beta-Zn2V2O7 (space group C2/m) (-1.5% biaxial strain in the (001) plane) was studied in PBEsol (remark: doubtful: it relaxed to a cell whose proportions differ from the given one's by over 8%), where its electron band mass equals 1.32 m_0.